TiF₄ adsorbed on the α-cristobalite SiO₂ (101) surface (4.9 single silanols nm⁻²), 0.61 intact molecules per nm²; ωB97M-V//r2SCAN+rVV10 (remark: the same calculation in r2SCAN+rVV10 missed its lab check); adsorption energy (negative if bound) -1.01 eV
beryllium interstitial in amorphous Si₃N₄, q = +2, EF = Eg/2 above the VBM, average of the lowest-energy sites of all cells; r2SCAN+rVV10 on r2SCAN geometries (remark: not checked against measurements; a learned potential made the glass; the guest binds to a flaw of the glass in some cells); solution energy referenced to bulk Be -0.27 eV; solution energy relative to an isolated Be atom -4.16 eV
hcp Ru in P63/mmc, Re migration by the vacancy mechanism, path: the lowest for long-range travel, on Ru's site, paired with a vacancy of Ru; RPBE (remark: a rival form or path lies close; the same calculation in PBEsol missed its lab check); minimum eigenvalue of ΔPij = Pij(saddle) − ⟨Pij(ground state)⟩, averaged over orientations, P being the elastic dipole tensor (positive for expansion) 1.0 eV; intermediate principal component of the activation elastic dipole, saddle point minus orientation-averaged ground state (positive if it expands the crystal) 1.6 eV; largest eigenvalue of ΔPij = Pij(saddle) − ⟨Pij(ground state)⟩ averaged over orientations (positive for lattice expansion) 13.0 eV
tungsten interstitial in amorphous Ru₈₀P₂₀, inserted into the largest voids, then relaxed, average over sites; RPBE on r2SCAN geometries (remark: not checked against measurements; a learned potential made the glass; some hops don't start from their lowest state); saddle-point solution energy of the lowest-barrier hop vs. bulk W 1.87 eV
molecular O₂ interstitial defect in low-density a-InGaZnO₄ (5.53 g/cc), adjacent to a void, where the charge 0 state is a triplet O₂ molecule with no metal bound to either O; r2SCAN (remark: a learned potential made the glass; not checked against measurements, and a related check on crystals missed; one site in one model; includes a lasting rearrangement of the glass); U_eff -0.10 eV
loss of one Cl atom from adsorbed MoO₂Cl to the surface, forming MoO₂* and Cl*, on Si-terminated Mo₅Si₃(110); rev-vdW-DF2 (remark: this method puts whole depositions too far uphill); ΔE_rxn (species adsorbed separately) -0.01 eV
V_O defect in the interface region of a-Al₂O₃ on a-InGaZn₄O₇, 2.6 Å into the amorphous InGaZn4O7 from interface 2, total charge +1, reaction: H in the O vacancy → the vacancy + H on a nearby anion; HISS + transition-state theory with a kT/h prefactor (remark: one path at one site in one model; not checked against measurements); log10(k_forward [s⁻¹]), ZPE included, at 125 °C -6.9; log10(k_forward [s⁻¹]), ZPE included, at 400 °C 1.4
amorphous Si3N4 with 4.3 NH2 and 4.3 NH per nm², reaction [C5H7O2]* + Ru(EtCp)(dmpd) → dmpd* + [C5H7O2]Ru(EtCp) (Ru(EtCp)(dmpd) = (2,4-dimethylpentadienyl)(ethylcyclopentadienyl)ruthenium) at a full inhibitor layer of acetylacetone (enol) (bound by Hacac + NH2* → C5H7O2* + NH3; 3.4 per nm²), 1.16 nm² cell, gas at 10 Pa; transition-state theory on rev-vdW-DF2//r2SCAN+rVV10 (remark: not checked against measurements; a structure isn't fully relaxed; from a constrained structure, not a true saddle; its edge-sharing tetrahedra may be unusually reactive; one patch of a glass that a learned potential made; the slab has a lower form; with estimated vibrations); log10 of the first-order rate constant for reaction of the adsorbed species, in s⁻¹, at 250 °C -63.9
CH₂C* dissociation to CHC* and H* on the Mo/N termination of β-Mo₂N(001); harmonic transition-state theory on r2SCAN+rVV10//rev-vdW-DF2 (remark: the same calculation in rev-vdW-DF2 missed its lab check on barriers; the program warned about an electronic state); log10 kf(200 °C) in s⁻¹ 6.0; log10 kf(300 °C) in s⁻¹ 7.2; log10 kf(400 °C) in s⁻¹ 8.1; log10 kb (s⁻¹ per site, unit coverages) at 300 °C 9.2
an O vacancy near the interface of amorphous HfO2 on monolayer WS2, 2.1 Å into the amorphous HfO2 from interface 1, at a site bonded to 3 Hf, Fermi level at the VBM of monolayer WS2, against O2 molecules; HISS (remark: one site in one model; a lower structure may be missing; not checked against measurements); E_form(q = +2) 0.34 eV
clean Mo(110), surface Mo atom (bonded to 14 Mo; 2.1 Å below the surface's top heavy atom; one of 16 alike); PBEsol ΔSCF on r2SCAN+rVV10 geometries; molybdenum 3d5/2 electron binding energy below the Fermi level after calibration against a single experimental peak 228.01 eV; Mo 3d5/2 binding energy shift relative to the substrate peak 0.12 eV
H atom in an interstitial position near the boundary between monoclinic HfO₂(001) and amorphous SiO₂, d = 3.4 Å from interface 2 into a-SiO₂, bonding: 1 O (q = +1), 1 Si (q = -1); HSE06 (remark: one site in one model; shallow levels aren't counted; its depth differs with its charge); stable charge state (EF at VBM of monoclinic HfO₂) 1 e; stable charge state for a Fermi level at the conduction band bottom of monoclinic HfO₂ -1 e
L12 Pd₃Y, r2SCAN-optimized geometry; LAK; resistivity–mean free path product, constant-λ approximation 16.7 ×10⁻¹⁶ Ω m²
wurtzite-type AlN with indium substituted on 33.3% of the cation sites, (0001) film, +3% biaxial strain, one Al₃₂In₁₆N₄₈ SQS; PBEsol (remark: the same calculation in r2SCAN+rVV10 missed its lab check); electromechanical coupling coefficient k_t² 11.7 %
3L MoSe₂/WSe₂/WSe₂ (bottom → top, AbA CaC AbA), stacking listed bottom to top, anions in uppercase, layers strained to a common in-plane lattice constant; r2SCAN+rVV10 (remark: not checked against measurements); calculated VBM–CBM gap 1.20 eV
gas-phase dissociation NiCl2(NHMe2) → NiCl2 + HNMe2; B2GP-PLYP-D3(BJ)//ωB97X-D3(BJ) (remark: not checked against measurements); bond dissociation energy at 0 K 1.51 eV
CoSi in P2₁3, (201) face, outer planes as cut: Co/Co/Co/Co at depths of 0.0/0.2/0.6/0.7 Å; rev-vdW-DF2 (remark: not checked against measurements); work function φ 4.63 eV; vs experiment: CoSi (P213): work function 4.87 eV (polycrystal)
BaRu2P2 in I4/mmm, r2SCAN structure; PBEsol; (ρ₀λ)_a, constant mean free path 20.8 ×10⁻¹⁶ Ω m²; c-axis ρ₀λ figure of merit in the constant-mean-free-path approximation 31.4 ×10⁻¹⁶ Ω m²; ratio λ/⟨σ⟩ of mean free path to direction-averaged conductivity (constant λ) 23.5 ×10⁻¹⁶ Ω m²
Pca2₁ ZrO₂ with 6.25% Ge on the cation sites, (001) film, -2% biaxial strain, one Zr₃₀Ge₂O₆₄ SQS; r2SCAN+rVV10; volume per cation 32.91 Å3; mean polar shift of the anions from ideal fluorite positions 0.260 angstrom; σin-plane, mean (+ tensile, − compressive) -8.8 GPa
bare Cu(111), C atom (bonded to H, O and 2 C) of intact adsorbed iPrOH, coverage 1.14 per nm²; r2SCAN ΔSCF on r2SCAN+rVV10 geometries; carbon 1s electron binding energy below the Fermi level after calibration against a single experimental peak 286.44 eV
gas-phase dissociative electron attachment e⁻ + GeH3Et → GeH3⁻ + C2H5; PBE0-D3(BJ)//ωB97X-D3(BJ) (remark: not checked against measurements); thermochemical onset at 0 K 1.48 eV
reactant complex of the gas-phase reaction HN(CH3)2 + Si(OH)3(Si(OH)3) → SiH(OH)3 + Si(OH)3(N(CH3)2), singlet; second reactant: a molecular model of an oxygen vacancy, which is an Si-Si bond; surface modeled: silica; ωB97X-D3(BJ); distance between the H and N atoms whose bond is broken in the reaction 1.02 angstrom; Mayer bond order (MBO) of the H–N bond cleaved during the reaction 0.95; internuclear distance R(Si-Si) of the bond that undergoes scission 2.33 angstrom; Mayer bond order of the silicon–silicon bond that breaks during the reaction 0.88; separation of the hydrogen and silicon atoms between which the reaction forms a bond 3.34 angstrom; Mayer bond order (MBO) of the H–Si bond created during the reaction 0.00
polar orthorhombic (Pca21) HfO2 with Pb on 3.12% of the cation sites and compensating vacancies on 1.56% of the O sites, stress-free, one quasi-random Hf31PbO63 cell, uniform polarization reversal through the tetragonal structure; r2SCAN (remark: not checked against measurements; the tetragonal structure is no minimum here, so the path may pass by others); ferroelectric switching barrier 83.3 meV per formula unit; energy difference between the reversed and initial states at fixed dopant positions 42.0 meV per formula unit; half of the polarisation reversal 2P_s along the c-axis 47.2 μC/cm²
amorphous SiO₂ network averaging 1/6 OH group per Si atom (model stoichiometry Si₃₆O₇₅H₆), reaction Si-O + H2 → Si-H + H-O of one molecule with one Si-O bond, single typical site: bond length 1.61 Å, Si under attack with 4 O neighbors, departing O with 2 Si neighbors and a bond angle of 157°; rev-vdW-DF2 on r2SCAN+rVV10 geometries (remark: the same calculation in r2SCAN+rVV10 missed its lab check on reaction energies; the glass is a bond-switching model); net reaction energy E_rxn (reference: molecule in vacuum and empty glass matrix, negative values favorable) 1.08 eV
Cl-segregated Rh(111)/wz-AlN(000-1) coincidence interface, N-terminated, solute coverage 1 atom per 0.75 nm², 4:3 coincidence cell, 30° rotation, AlN strained -0.1% and -0.1%; RPBE (remark: not checked against measurements; an idealized interface, with no sites tried inside the AlN); segregation energy at the most stable site, relative to a substitutional site in bulk Rh (negative = favorable segregation) -1.55 eV
gaseous Si(NH2)(NMe2)3; PBE0-D3(BJ); d(Si-N), centre to ligand 1.719 angstrom; intrinsic atomic orbital (IAO) charge of the central Si atom 1.51 e; net atomic charge of the central silicon atom by Bader partitioning 3.16 e
an isolated pair of neutral Au and Pb atoms, lowest electronic state found, relative to the separate atoms; scalar-relativistic Hartree-Fock (remark: not checked against measurements); interatomic potential at 0.45 Å 8380.9 eV; interatomic potential at 0.5 Å 5844.8 eV; interatomic potential at 0.6 Å 3096.2 eV; interatomic potential at 0.7 Å 1764.0 eV; interatomic potential at 0.8 Å 1047.0 eV; interatomic potential at 0.9 Å 643.5 eV
a-In–Ga–Zn–O with cation ratio In:Ga:Zn = 1:3:2, O atom (bonded to 1 In and 2 Ga; 3.95 Å from the defect) at interstitial H (charge +1; as a hydroxyl; nearest metals Ga at 2.5 Å, Ga at 2.6 Å, In at 2.9 Å, In at 3.3 Å and Zn at 3.5 Å); LAK on r2SCAN geometries (remark: such values missed their lab check; a learned potential made the glass); ¹⁷O QCC (C_Q) 4.62 MHz
van der Waals stack of two oppositely oriented ZrSe₂ monolayers in the AbC AcB arrangement, compressive normal stress of 2 GPa across the layers, letters run bottom to top, capital letters denote anions; rev-vdW-DF2 (remark: not checked against measurements); calculated VBM–CBM gap 0.34 eV
vacancy-compensated Bi-doped Pca2₁ ZrO₂, Bi on 18.8% of cation sites and vacancies on 4.69% of O sites, zero stress, single Zr₂₆Bi₆O₆₁ SQS, homogeneous polarization switching via Pbcm, O ions crossing the cation planes; PBEsol (remark: the same calculation in r2SCAN+rVV10 missed its lab check; a more distorted form of the stress-free polar phase is lower; real films switch at far lower fields); Ec,int from the path's maximum slope, forward direction 15.8 MV/cm; intrinsic Ec from the steepest slope of the path (backward) 10.7 MV/cm
CH on O-precovered Rh(111) (11.9 O/nm²), slab cell with a surface area of 1.01 nm²; rev-vdW-DF2 (remark: this method missed its lab check on clean surfaces); formation energy relative to CH₄(g) and H₂(g) 1.49 eV; adsorption energy penalty vs. the clean surface (positive = weaker binding) 0.90 eV
gaseous iPr-amd, name: the neutral radical of the N,N'-diisopropylacetamidinato ligand; binary-encounter-Bethe (BEB) theory on Hartree-Fock orbitals with an ωB97M-V threshold (remark: not checked against measurements); kiz (Maxwellian, Te = 2 eV) 3.4e-16 m³/s; kiz (Maxwellian, Te = 3 eV) 3.2e-15 m³/s; kiz (Maxwellian, Te = 5 eV) 2.4e-14 m³/s; kiz (Maxwellian, Te = 10 eV) 1.4e-13 m³/s